Computed values

1. VCr3 [Cmcm], neutral C interstitial, 32-atom cell: r²SCAN largest shift of a host atom 0.328 Å
2. CuMnFe4O8 [F-43m], neutral Li in an interstitial position, 28 atoms/cell: r²SCAN largest shift of a host atom 0.762 Å
3. Au2AgTe4 [C2/c], neutral N interstitial, 28-atom cell: r²SCAN largest shift of a host atom 0.531 Å
4. W3MoSi8 [Cmmm], neutral O in an interstitial position, 24 atoms/cell: r²SCAN largest shift of a host atom 0.209 Å
5. La8P3NTe4 [R-3m], neutral La interstitial, 32 atoms/cell: r²SCAN largest shift of a host atom 0.473 Å
6. Hf3GaC [Cmcm], neutral Hf interstitial, 30 atoms/cell: r²SCAN largest shift of a host atom 0.807 Å
7. Pb8S5Se3 [P-1], neutral Se interstitial, 32 atoms/cell: r²SCAN largest shift of a host atom 1.137 Å
8. Zr5TiZn6 [Cmmm], neutral Ti on the Zn site (next to 1 Ti, 6 Zn and 7 Zr), 36 atoms/cell: r²SCAN largest shift of a host atom 0.091 Å